Computed values

r²SCAN run on Nb5VRh2 (space group P-4m2, No. 115) finished: interband ε2 (3 eV) = 17, interband ε2 (5 eV) = 13
r²SCAN run on YNiRuGa2 (space group I-4m2) finished: shear modulus = 44.7 GPa, Young's modulus = 120 GPa, Poisson ratio = 0.34, density = 7.60 g/cm³, hydrostatic bulk modulus = 123 GPa, universal anisotropy index = 0.48